{"formula": "Co", "sg": "P6_3/mmc, no. 194", "case": "brittle cleavage along a (0001) sheet of Se solutes occupying Co lattice sites, 4.78 Se per nm² or 1 per 4 primitive cells of the plane, neutral cell, cut between atomic planes 1.98 Å apart", "xc": "r2SCAN+rVV10 on rescaled PBEsol geometries", "remark": "the same calculation in PBEsol missed its lab check", "change in relaxed cleavage energy per selenium atom (energy of segregation from the crystal to the cleaved surface, negative means embrittlement) [eV]": -2.27, "relative change in relaxed work of separation with respect to the pure crystal [%]": -33.9}
{"formula": "Al", "sg": "Fm-3m", "case": "cleavage through a sheet of Se on Al sites in the (111) plane, 3.63 Se per nm² or 1 per 4 primitive cells of the plane, neutral cell, cut between atomic planes 2.30 Å apart", "xc": "PBEsol on rescaled r2SCAN geometries", "remark": "the same calculation in r2SCAN missed its lab check", "change in relaxed cleavage energy per selenium atom (energy of segregation from the crystal to the cleaved surface, negative means embrittlement) [eV]": -1.47, "relative change in relaxed work of separation with respect to the pure crystal [%]": -43.1}